Simulation summary

With DFT-r2SCAN, we obtain for rhombohedral Ta-Co compound TaCo [No. 166] a mean Bader atomic volume of tantalum of 15.1 Å³ and a mean Bader atomic volume of cobalt of 12.8 Å³. With r2SCAN+U, we obtain for cubic Sr2NiZrO6 (strontium nickel zirconium oxide) [No. 225] a mean Bader atomic volume of strontium of 15.6 Å³, a mean Bader atomic volume of nickel of 6.5 Å³, a mean Bader atomic volume of zirconium of 9.6 Å³ and a mean Bader atomic volume of oxygen of 12.2 Å³. With r2SCAN+rVV10, we obtain for orthorhombic BaBiSe3 (barium bismuth selenide) [No. 19] a mean Bader atomic volume of barium of 26.4 Å³, a mean Bader atomic volume of bismuth of 25.4 Å³ and a mean Bader atomic volume of selenium of 33.2 Å³. With r2SCAN+U, we obtain for Na3TiP3O9N [P1] a mean Bader atomic volume of sodium of 9.4 Å³, a mean Bader atomic volume of titanium of 8.0 Å³, a mean Bader atomic volume of phosphorus of 3.0 Å³, a mean Bader atomic volume of oxygen of 17.2 Å³ and a mean Bader atomic volume of nitrogen of 15.0 Å³. Calculations on orthorhombic NaAgMgF4 (sodium silver magnesium fluoride) [No. 74] with DFT-r2SCAN yield a mean Bader atomic volume of sodium of 8.0 Å³, a mean Bader atomic volume of silver of 23.4 Å³, a mean Bader atomic volume of magnesium of 4.5 Å³ and a mean Bader atomic volume of fluorine of 15.1 Å³. Calculations on hexagonal SrSb2O6 [No. 193] with DFT-r2SCAN yield a mean Bader atomic volume of strontium of 18.3 Å³, a mean Bader atomic volume of antimony of 9.1 Å³ and a mean Bader atomic volume of oxygen of 15.8 Å³. With DFT-r2SCAN, we obtain for orthorhombic La-Ga compound La2Ga [No. 62] a mean Bader atomic volume of lanthanum of 27.6 Å³ and a mean Bader atomic volume of gallium of 33.4 Å³. With r2SCAN+rVV10, we obtain for triclinic C16H24CaN6O10S4 [No. 2] a mean Bader atomic volume of calcium of 12.0 Å³, a mean Bader atomic volume of carbon of 9.6 Å³, a mean Bader atomic volume of oxygen of 18.8 Å³, a mean Bader atomic volume of nitrogen of 13.8 Å³, a mean Bader atomic volume of hydrogen of 4.1 Å³ and a mean Bader atomic volume of sulfur of 19.1 Å³. Calculations on orthorhombic Mo-Pt compound MoPt3 [No. 59] with DFT-r2SCAN yield a mean Bader atomic volume of molybdenum of 12.2 Å³ and a mean Bader atomic volume of platinum of 16.2 Å³. With DFT-r2SCAN, we obtain for orthorhombic Ba-Pd-In compound Ba2Pd5In4 [No. 69] a mean Bader atomic volume of barium of 27.6 Å³, a mean Bader atomic volume of palladium of 23.9 Å³ and a mean Bader atomic volume of indium of 22.0 Å³. Calculations on C11H14Ag2I3NS2 [P-1] with r2SCAN+rVV10 yield a mean Bader atomic volume of silver of 21.9 Å³, a mean Bader atomic volume of carbon of 10.1 Å³, a mean Bader atomic volume of nitrogen of 10.8 Å³, a mean Bader atomic volume of hydrogen of 6.6 Å³, a mean Bader atomic volume of sulfur of 23.5 Å³ and a mean Bader atomic volume of iodine of 45.7 Å³. With DFT-r2SCAN, we obtain for monoclinic Pd-Au-Bi compound Pd6AuBi3 [No. 12] a mean Bader atomic volume of palladium of 17.9 Å³, a mean Bader atomic volume of gold of 24.5 Å³ and a mean Bader atomic volume of bismuth of 22.2 Å³. With DFT-r2SCAN, we obtain for HfVMn4 [R3m] a mean Bader atomic volume of hafnium of 15.1 Å³, a mean Bader atomic volume of vanadium of 13.6 Å³ and a mean Bader atomic volume of manganese of 15.1 Å³. Calculations on monoclinic V-Pd-In compound VPd8In2 [No. 12] with DFT-r2SCAN yield a mean Bader atomic volume of vanadium of 10.5 Å³, a mean Bader atomic volume of palladium of 16.5 Å³ and a mean Bader atomic volume of indium of 14.9 Å³. With DFT-r2SCAN, we obtain for hexagonal Sc-Co-Pt compound Sc2Co3Pt [No. 194] a mean Bader atomic volume of scandium of 10.7 Å³, a mean Bader atomic volume of cobalt of 14.5 Å³ and a mean Bader atomic volume of platinum of 23.0 Å³. With DFT-r2SCAN, we obtain for orthorhombic Ba-Pt-Au compound Ba5Pt2Au2 [No. 64] a mean Bader atomic volume of barium of 28.9 Å³, a mean Bader atomic volume of platinum of 36.5 Å³ and a mean Bader atomic volume of gold of 42.9 Å³. With DFT-r2SCAN, we obtain for La3Al9Ge2 [Immm] a mean Bader atomic volume of lanthanum of 23.1 Å³, a mean Bader atomic volume of aluminum of 19.3 Å³ and a mean Bader atomic volume of germanium of 26.3 Å³. With DFT-r2SCAN, we obtain for tetragonal LaTiGe (lanthanum titanium germanide) [No. 129] a mean Bader atomic volume of lanthanum of 27.0 Å³, a mean Bader atomic volume of titanium of 14.2 Å³ and a mean Bader atomic volume of germanium of 30.3 Å³. Calculations on cubic Ba-Pt compound Ba2Pt [No. 225] with DFT-r2SCAN yield a mean Bader atomic volume of barium of 32.7 Å³ and a mean Bader atomic volume of platinum of 47.0 Å³. Calculations on monoclinic Sc6TeSe5 [No. 12] with DFT-r2SCAN yield a mean Bader atomic volume of scandium of 11.8 Å³, a mean Bader atomic volume of tellurium of 35.9 Å³ and a mean Bader atomic volume of selenium of 29.6 Å³. With DFT-r2SCAN, we obtain for hexagonal Ho-Zn-In compound HoZnIn [No. 194] a mean Bader atomic volume of holmium of 18.2 Å³, a mean Bader atomic volume of zinc of 20.2 Å³ and a mean Bader atomic volume of indium of 27.9 Å³. With r2SCAN+U, we obtain for MgNiP2O7 [C2] a mean Bader atomic volume of magnesium of 5.0 Å³, a mean Bader atomic volume of nickel of 9.4 Å³, a mean Bader atomic volume of phosphorus of 2.6 Å³ and a mean Bader atomic volume of oxygen of 13.8 Å³. Calculations on orthorhombic UReC2 (uranium rhenium carbide) [No. 62] with DFT-r2SCAN yield a mean Bader atomic volume of uranium of 15.7 Å³, a mean Bader atomic volume of rhenium of 13.6 Å³ and a mean Bader atomic volume of carbon of 10.0 Å³. With r2SCAN+rVV10, we obtain for rhombohedral C8H12FeK2N12 [No. 148] a mean Bader atomic volume of potassium of 21.2 Å³, a mean Bader atomic volume of iron of 7.8 Å³, a mean Bader atomic volume of carbon of 8.4 Å³, a mean Bader atomic volume of nitrogen of 20.7 Å³ and a mean Bader atomic volume of hydrogen of 2.9 Å³.